- Se (C2/m): LDA energy relative to the P3121 phase 76.41 meV/atom
- zinc-blende HgTe: PET-OMAD-S (machine-learned potential) energy relative to the P3121 phase -30.04 meV/atom